Calculations on orthorhombic Mo3FeCo2B3 in Amm2 with DFT (PBEsol) yield a total magnetic moment per atom of 0.21 μB per atom.
With PW91+U, we obtain for monoclinic Ca2Mn3O8 in C2/m a calculated maximum bandgap in the neighbourhood of the Fermi energy of 1.725 eV and a calculated HOMO-LUMO gap of 1.725 eV.
With r²SCAN+D3(BJ), we obtain for monoclinic HfSnS4 in P2/m a unit-cell parameter a of 5.916 Å, a lattice parameter b of 3.630 Å, a c lattice constant of 6.362 Å, a theoretical density of 5.172 g/cm^3, a mean nearest-neighbor separation of 2.541 Å and a β (conventional cell) of 91.27 deg.
Calculations on YSb in Immm with DFT (PBEsol) yield a N(E) within ~0.4 eV of EF of 0.168 states/eV per atom.
With DFT (PBE), we obtain for a free-standing 2D crystal of AlTaTe4 a N(E) within ~0.4 eV of EF of 0.347 states/eV per atom.
With optB88-vdW, we obtain for the (110) surface of GaAlN2 in P4/mmm (16.6 Å film) (remark: doubtful: it includes the strain energy of another functional's geometry) a γ_surf of 1.26 J/m^2.
Calculations on the (0001) surface of α-quartz GeO2 in P3221 (7.6-Å-thick slab) with PBE+D3(BJ) yield an EA of 5.51 eV.
With DFT (PBEsol), we obtain for Bi substituting for W in NbW2CN2 in P-6m2 (under -2.4% of biaxial strain in the (0001) plane (on the ordered crystal's own axes), 1 in 8) a N(E) within ~0.4 eV of EF of 0.296 states/eV per atom.
Calculations on rhombohedral K4ZnAs2 in R-3m with rev-vdW-DF2 yield a ΔHf of -0.46 eV per atom.
With DFT (PBEsol), we obtain for the (10-10) surface of 4H-SiC (H-terminated 5.4 Å slab) (remark: doubtful: it includes the strain energy of another functional's geometry) a surface energy referenced to the bulk and molecular H2 of -0.021 J/m^2.
With r²SCAN+rVV10, we obtain for the (10-10) surface of hexagonal FePd in P63/mmc (9.3-Å-thick slab) a workfunction of 4.77 eV.
With r²SCAN+rVV10, we obtain for trigonal Mo4S2AsTe5 in P3m1 (far configuration) a unit-cell parameter a of 6.838 Å, a c lattice constant of 13.47 Å and a shortest As–As distance of 5.382 Å.
Calculations on hexagonal ThPd2H2 in P6/mmm with DFT (r2SCAN) yield a N(E) within ~0.2 eV of EF of 0.419 states/eV per atom.
Calculations on the (100) surface of ZrPtSi2 in Pmn21 (4.1 Å film) with WC (remark: doubtful: it includes the strain energy of another functional's geometry) yield a γ_surf of 1.54 J/m^2.
Calculations on the (010) surface of monoclinic TiSiN2O in Cc (11.6-Å-thick slab) with DFT (r2SCAN) (remark: doubtful: it includes the strain energy of another functional's geometry) yield a γ_surf of 1.66 J/m^2.
With DFT (PBE), we obtain for a neutral Ga-on-Te antisite defect in a sheet of InGaSeTe (36 atoms/cell) a total magnetization of the cell of 1 μB and a max. atomic spin moment ms of 0.103 μB.
Calculations on Al incorporated on the Si sublattice in B20 CoSi (site fraction 1/16) with DFT (PBE) yield a ΔE_sub of 0.11 eV.
Calculations on the (010) surface of HfTi in Cm (6.1 Å film) with DFT (PBEsol) yield a mean nearest-neighbor separation of 2.814 Å, a distance between the top and bottom atomic planes of the slab of 4.465 Å and a shortest interatomic distance of 2.754 Å.
Experiment gives bulk Si (adamantine, Fd-3m) a band gap of 1.12 eV (300 K). With rSCAN, we obtain for the (111) surface of diamond cubic Si (H-terminated 15.7 Å slab) a calculated energy band gap of 1.10 eV.
Calculations on the (11-20) surface of rhombohedral CsLuS2 in R-3m (4.0-Å-thick slab) with DFT (r2SCAN) yield a calculated energy band gap of 3.38 eV.
As measured, TiO2 (rutile, P42/mnm) has a mean surface energy of 2.2 J/m² (anhydrous surface). Calculations on the (001) surface of rutile TiO2 in P42/mnm (8.8 Å film) with DFT (r2SCAN) (remark: doubtful: it includes the strain energy of another functional's geometry) yield a γ_surf of 1.41 J/m^2.
With DFT (PBE), we obtain for a (010) thin film of WMoSi4 (thickness ≈ 8 Å, indexed as {001} in the underlying tetragonal cell) (remark: doubtful) a N(E) within ~0.2 eV of EF of 0.484 states/eV per atom.
Calculations on monoclinic HfSnS2Se2 in Pm with DFT (LDA) (remark: doubtful: it includes the strain energy of another functional's geometry) yield a ΔHf of -0.90 eV per atom.
With Tersoff (force field), we obtain for the (110) surface of zinc-blende GaN (9.7-Å-thick slab) a γ_surf of 2.04 J/m^2.